Computed values

Task: estimate the GGA-PBEsol result for Zr4TiNbN6 (space group P3m1).
Answer: lowest zone-center optical phonon frequency (negative if imaginary) 98.23 cm-1

Q: What does r2SCAN-L give for NbCoCuAl (space group F-43m)?
A: The enthalpy of formation is -0.3 eV per atom.

Task: estimate the PET-OMAD-S (machine-learned potential) result for chalcopyrite CdSnAs2 (space group I-42d).
Answer: bulk elastic modulus 54 GPa

Q: What does GGA-PBEsol give for ScIrCoIn (space group F-43m)?
A: The single-crystal elastic constant C44 is 98.07 GPa, the VRH Poisson's ratio is 0.310, the polycrystalline longitudinal sound velocity is 4.953 km/s, the transverse wave speed c_T in a polycrystalline solid is 2.600 km/s and the θ_D from elastic constants is 347.8 K.